Simulation summary

- Si(111) with a single hydrogen atom chemisorbed on each first-layer silicon atom, etch step (*Si)3SiBr + HF(g) → (*Si)2SiBrF + *SiH (HF breaking the Si-Si back bond), lateral cell size: 1.15 nm²: r2SCAN+rVV10 (remark: other bonds change too) interatomic distance between the newly bonded Si and F atoms in the product 1.62 Å, interatomic distance between the newly bonded Si and H atoms in the product 1.51 Å
- SiO2(101) surface in the α-cristobalite phase with a silanol number of 4.9 OH/nm² (single silanols), etch step (*O)3SiH + HF(g) → (*O)3SiF + H2(g) (HF replacing H), lateral cell size: 1.63 nm²: r2SCAN+rVV10 interatomic distance between the newly bonded Si and F atoms in the product 1.58 Å